Q: What does r2SCAN+rVV10 give for CHF3 adsorbed on bare cubic TaN(100), distorted (coverage 0.65 per nm², intact) (remark: the thin slab distorts; the surface is metastable, as it has a lower form)?
A: The shortest bond from adsorbate F to surface Ta is 2.47 Å, the largest change in C-F bond length on adsorption is 0.045 Å and the largest change in C-H bond length on adsorption is -0.003 Å.